r2SCAN+U+rVV10 run on BaCu2MnCl8 (C2/m) finished: hole mass (along b) = 0.56 m_e, hole mass (at 7° from the normal to the ab plane) = 8.8 m_e, hole mass (at 7° from a) = 17 m_e
r2SCAN+rVV10 run on C7H7N5S (C2/c) finished: hole mass (at 5° from [10−1]) = 3.5 m_e, hole mass (at 20° from the normal to the bc plane) = 11 m_e, hole mass (along b) = 21 m_e
r2SCAN+U+rVV10 run on Cs3KV2Br9 (C2/m) finished: hole mass (at 12° from [101]) = 6.6 m_e, hole mass (along b) = 41 m_e, hole mass (at 6° from [10−1]) = 44 m_e
r2SCAN+rVV10 run on C18H20Au2N8 (P-1) finished: hole mass (at 2° from a) = 4.1 m_e, hole mass (at 3° from the normal to the ac plane) = 25 m_e